DFT-PBEsol predicts that the band of the Si-O stretch of OH bonded to Si (mixed with the bend of OH bonded to Si; motion of the slab's own bonds; one mode per cell) at the reacting site after the step H2O(g) → OH* + H* (at two bonded surface atoms (bare Si and bare Si)) on otherwise hydrogen-terminated Si(110) surface (cell area 1.3 nm²) (remark: the product may have lower forms) has a harm. freq. of 789 cm⁻¹.
RPBE//r²SCAN+rVV10 predicts that the reaction 1/2 Br2(g) → Br(surface) on Br-covered Ag(111) at a coverage of 3.5 Br atoms/nm², starting from the clean surface (0.86 nm² surface cell) (remark: r2SCAN+rVV10 missed its lab check) has an integral reaction energy at this coverage, averaged from zero coverage of -1.17 eV and an average ΔE of reaction over the coverage range from 1.2 per nm² to the present coverage of -1.21 eV.
RPBE//rev-vdW-DF2 predicts that the surface reaction Al(CH₃)₂F* → Al(CH₃)₂* + F* on aluminum-terminated D023-ZrAl₃(110) (remark: this method puts whole depositions too far uphill) has an energy of reaction with all species adsorbed separately of 0.24 eV.
rev-vdW-DF2 predicts that the ZrSi₂(021) slab with one Pt atom substituted at the Zr site 1.1 Å below its Si-terminated surface (lattice parameters c < a < b) has a vertical position of Pt above the clean surface's outermost atoms of -1.54 angstrom, an off-site displacement of Pt of 0.57 angstrom, a shortest d(Pt–Si) of 2.43 angstrom, a Bader effective charge of Pt of -1.18 e and a maximum relaxation distance of any host atom of 0.62 angstrom.
DFT-HSE06 predicts that the (As_{Ga} + Hᵢ) complex in zinc-blende gallium(III) arsenide (space group #216) (charge 0, spin 1/2, about C3v symmetry, nucleus: Ga with 4 As at 2.45 Å, 6.08 Å from the atom with the most spin, mean of 3 alike) (remark: this charge is never the stable one; rough, as it's sensitive to the k-mesh; the isotropic part lacks core polarization) has a gallium-69 hyperfine parameter along the principal axis of weakest coupling of 9.67 MHz, a ⁶⁹Ga principal hyperfine coupling constant (second largest in magnitude) of 9.80 MHz and a largest-magnitude principal value of the ⁶⁹Ga hyperfine tensor of 13.6 MHz.
RPBE//rev-vdW-DF2 predicts that the step Al(acac)_ad → Al_ad + acac_ad on the Rh(100) slab (acac: acetylacetonate) (remark: this method puts whole depositions too far uphill) has an energy of reaction with all species adsorbed separately of 0.56 eV.
rev-vdW-DF2 gives Ti(NH₂)(HI)I₂(a) → Ti(NH₂)I₂(a) + HI(a), TiN(100), N/Ti termination (remark: this method missed its lab check; a bond is so stretched that an adsorbate may be little more than its pieces; no saddle was found on the path; the top lies below the separated reactants or products) an Ea along the proposed path (from the adsorbed reactant) of 0.03 eV.
r²SCAN ΔSCF on r²SCAN+rVV10 geometries gives a C atom (in C2H5; bonded to 2 H and C, and to Hf of the surface) of the adsorbed product of the step GaEt3 → GaEt2* + Et* on bare monoclinic HfO2(-111) (coverage 0.76 per nm²) (remark: not checked against measurements; the product may have lower forms) a shift in carbon 1s binding energy from that of carbon bonded to 3 H and one C in gaseous triethylgallium (TEG) of -2.81 eV, an initial-state part of the C 1s shift (relative to C bonded to 3 H and C in gaseous GaEt3) of -0.96 eV and a final-state (screening) component of the C 1s core-level shift relative to C bonded to 3 H and one C neighbour in gaseous triethylgallium of -1.85 eV.
DFT-r2SCAN predicts that Si-terminated CoSi₂(111)/Ta-terminated TaN(0001) (WC type) coincidence interface with Ti on the Co site (1 solute per 0.86 nm², 7:12 surface unit cell match, twist angle 10.9°, TaN strain -2.2% and -2.2%) (remark: not checked against measurements; an idealized interface, with no sites tried inside the TaN; the conductor would break within itself first) has a free-surface segregation energy from its most stable form, off the lattice sites beside an empty Co site, in bulk CoSi2 (negative if bound) (solute on the TaN fracture surface) of 0.25 eV.
LAK on r²SCAN geometries predicts that an H atom (neighbours Ga at 1.65 Å (which has 4 O), Ga at 1.95 Å (3 O); nearest O at 2.55 and 2.58 Å) at an O vacancy holding one H (charge 0; as H on metal; the missing O was bonded to 3 Ga; nearest metals Ga at 1.8 Å, Ga at 1.9 Å, Ga at 2.5 Å, Ga at 3.0 Å and Zn at 3.0 Å) in a-GaZnO (Ga:Zn = 5:1) (remark: not checked against measurements; a learned potential made the glass; this form is never the stable one in HSE06) has a ¹H isotropic hyperfine coupling constant of 54.3 MHz, a principal hyperfine parameter Aii of ¹H (smallest in magnitude) of 45.9 MHz, an intermediate-magnitude principal value of the ¹H hyperfine tensor of 47.6 MHz and a ¹H HFCC (largest-magnitude principal component) of 69.3 MHz.
DFT (LDA) predicts that (La, Al) co-substituted perovskite BaTiO₃ (1 La on Ba sites and 1 Al on Ti sites per 8 formula units) (one quasirandom cell at its zero-stress lattice parameters, R3m space group, pseudocubic axes ordered a ≤ b ≤ c) (remark: the same calculation in r2SCAN+rVV10 missed its lab check; the cell is polar, so this may be a frozen ferroelectric's response) has a soft-mode frequency along the a axis of 79 cm⁻¹, a b-axis soft-mode frequency of 79 cm⁻¹, a frequency of the c-polarised soft phonon of 79 cm⁻¹, an a-axis soft-mode contribution normalized to the a-axis ionic dielectric constant of 0.38, a b-axis soft-mode contribution normalized to the b-axis ionic dielectric constant of 0.38 and a relative contribution of the soft mode to the lattice dielectric constant along c of 0.38.
HSE06 on r²SCAN+rVV10 geometries gives wurtzite ZnS with Mg on 33.3% of the cation sites (stress-free, one quasi-random Zn32Mg16S48 cell, uniform polarization reversal through the layered hexagonal structure) (remark: not checked against measurements) a polarization reversal barrier of 251.0 meV per formula unit.
r²SCAN with half a core hole gives an O atom (neighbours Ga at 1.85 Å (which has 4 O), Ga at 1.88 Å (4 O), Ga at 1.95 Å (4 O)) in a-InGaO (In:Ga = 1:1) (pristine, quenched model 7, 1 eV broadening, energies calibrated against the measured ZnO peak) (remark: such values missed their lab check; a learned potential made the glass) an onset energy of the oxygen K-edge NEXAFS spectrum at the 0.25 Mb level of 533.22 eV, an E_centroid (O K-edge XAS, 528–548 eV) of 539.05 eV, an O K-edge XAS peak position (1st of 2 peaks) of 536.0 eV and an absorption peak position E_peak at the O K edge (peak 2 of 2) of 538.8 eV.
r²SCAN+rVV10 gives the etch step (*Ge)SiHCl2 + H2O(g) → *GeH + SiHCl2(OH)(g) (H2O breaking the last Si-Ge back bond) on Ge(111) with a monolayer of H (one on each outermost Ge atom) (1.25 nm² surface cell) (remark: its k-points omit Γ, so the gap may be too wide) a highest occupied orbital energy of the initial slab on the absolute vacuum scale of -4.91 eV, a vacuum-referenced lowest unoccupied eigenvalue of the slab prior to the step of -3.42 eV and a vacuum-referenced energy of the slab's highest occupied state after reaction and desorption of any volatile product of -4.69 eV.
ωB97X-D3(BJ) predicts that gaseous CoCp(vtms)⁺ (quartet, cation of: (cyclopentadienyl)(vinyltrimethylsilane)cobalt) (remark: a ground state's spin is unsure) has an energy of zero-point vibrations of 6.551 eV.
TASK gives N_O-F complex near the a-SiO₂/a-InGaZnO₄ interface (3.0 Å deep in a-InGaZnO₄, measured from interface 1) (remark: one site in one model; the glass itself may hold the carrier; includes a wider rearrangement of the stack; an unsure charge correction; its depth differs with its charge; the same calculation in HSE06 missed its lab check) a +4/-2 trap level above the valence band edge of amorphous InGaZnO₄ of 1.68 eV.
rev-vdW-DF2 gives reaction of adsorbed Ni(tmeda)Cl₂ with adsorbed AlH₂ to give adsorbed Ni(tmeda)Cl and adsorbed AlH₂Cl on Al-terminated NiAl(100) (tmeda: tetramethylethylenediamine) (remark: this method puts whole depositions too far uphill) an energy of reaction with all species adsorbed separately of -0.13 eV.
DFT-r2SCAN predicts that a Pb_{Zn} center in zinc-blende ZnS (charge +2, atom: Zn with 4 S at 2.30 to 2.42 Å, 3.9 Å from the defect) has a ground-state Bader charge of Zn of 0.94 e and a Δq_Bader(Zn) relative to the pristine bulk of 0.00 e.
DFT-HSE06 gives an Ag_{Al} center in corundum (aluminum oxide) (net magnetization 2 μB (q = 0), 1 μB (q = -1)) (remark: such values missed their lab check) a relaxation energy in charge state 0, from the equilibrium geometry of charge state -1 of 1.13 eV, a Huang–Rhys factor on the q = 0 potential energy surface, starting from the q = -1 structure of 20, an effective phonon energy ħΩ in charge state 0, along the 0/-1 configuration coordinate of 46 meV, a relaxation energy in charge state -1, from the equilibrium geometry of charge state 0 of 1.20 eV, a Huang–Rhys factor on the q = -1 potential energy surface, starting from the q = 0 structure of 21 and an effective phonon energy ħΩ in charge state -1, along the 0/-1 configuration coordinate of 45 meV.
TASK predicts that H interstitial near the interface of SiO₂ on Si(001) at +1.5% biaxial strain (1.2 Å inside a-SiO₂ from interface 1, coordinated by 1 Si (q = +1) or 1 H (q = -1)) (remark: one site in one model; includes a wider rearrangement of the stack; its rebonding leaves an atom further out short of a bond; the defect moves or rebonds away from this site; the H stays a proton, with its electrons on the stack's own atoms; not converged with the cell's size; its depth differs with its charge; the same calculation in HSE06 missed its lab check) has an effective correlation energy U for defect charge q = 0 of -1.35 eV.
HSE06-D3(BJ)//r²SCAN+rVV10 gives the ligand transfer F* + Si(CH3)4 → CH3* + SiF(CH3)3, which hands CH3 to a top Li atom (originally bonded to 5 F) on LiF(100) surface (1.18 nm² surface cell) (remark: not checked against measurements) an adsorption energy before reaction (negative if bound) of -0.51 eV, a reaction energy from the separated reactants to the separated products of 1.90 eV and a ΔE from separated reactants to adsorbed products, prior to desorption of 2.39 eV.
RPBE//rev-vdW-DF2 predicts that CO adsorbed on Al/Co-terminated CoAl(110) precovered with 6.6 AlCl per nm² (0.91 nm² cell) (remark: the same calculation in rev-vdW-DF2 missed its lab check on clean surfaces) has a binding energy to the surface (negative if bound) of -1.63 eV and a change in E_ads with respect to the pristine surface (positive = less strongly bound) of 0.26 eV.
DFT-HSE06 predicts that interstitial Co in zinc-blende SiGe (space group F-43m) (an ordered alloy, charge 0, spin 3/2, about Td symmetry, nucleus: Co with 4 Si at 2.44 to 2.45 Å and 6 Ge at 2.80 to 2.81 Å, part of the defect and with the most spin) has a Voronoi spin population of the atom of 1.964 electrons, a spin-up minus spin-down s occupation in the atom's PAW sphere of 0.082 electrons, a p contribution to the site's PAW-sphere spin magnetisation of 0.014 electrons and a d-orbital spin population in the atom's PAW sphere of 1.840 electrons.
rev-vdW-DF2 predicts that monolayer MgBr₂ on monolayer ZrSe₂ in antiparallel AbC AcB stacking (site order bottom to top, uppercase = anion, coherently strained layers) (remark: not checked against measurements) has a valence-band maximum (VBM) vs. vacuum above the slab of -5.666 eV and an E_CBM w.r.t. the vacuum above the top surface of -5.177 eV.